Simulation summary

Compound; System; Method; Remark; Energy required for removal at the least strongly held site found, any ligands being taken from the surface [eV]
Si(100) slab with F surface coverage of 6.8 atoms per square nanometre, built from the bare p(2×2) surface with buckled dimers; removal of one surface atom as SiF2(g), simulation cell with a 1.18 nm² cross-section parallel to the surface; r2SCAN+rVV10; "not checked against measurements; an upper bound"; 4.92